DFT results

At the PBEsol level, Sc5Ga2N7 in C2/m, No. 12 shows a ⟨dNN⟩ (Ga site, 6-fold coordination) of 2.175 Å.